Computed values

Within RPBE on r²SCAN geometries, hafnium diffusing by the vacancy mechanism in orthorhombic TiSi (#62) (on Ti's site, paired with a vacancy of Ti, axes b < c < a) (remark: not checked against measurements; activation energies built on it missed their lab check) is found to have a migration barrier (along [010]) of 3.25 eV, a upper bound on the migration barrier (in all three dimensions) of 3.80 eV and a top of the highest hop in which the guest moves (above the lowest guest-vacancy pair) of 3.10 eV.
Within RPBE, diffusion of the pair of substitutional Al and a vacancy on Co sites in bulk fluorite CoSi2 (remark: not checked against measurements; the defect's lowest form includes an antisite, and might come apart; a path might leave an antisite behind; may depend on the cell's width) is found to have a migration barrier of 2.35 eV.
Niobium hopping between interstitial positions in cubic Mo3Si (#223) was studied in r2SCAN meta-GGA (remark: not checked against measurements), where its migration barrier (in all three dimensions) equals 1.69 eV, its solution energy at the highest saddle (against bulk Nb) equals 9.08 eV, its energy of the true interstitial above the lowest form, where it takes a host atom's site equals 1.12 eV and its migration barrier as a true interstitial, never resting on a host atom's site equals 0.97 eV.
Within optB86b-vdW on r²SCAN geometries, molybdenum hopping between interstitial positions in hexagonal AlTa2C (#194) (remark: not checked against measurements) is found to have a migration barrier (within the (001) plane) of 0.99 eV, a upper bound on the migration barrier (in all three dimensions) of 8.22 eV and a solution energy at the highest saddle (against bulk Mo) of 3.68 eV.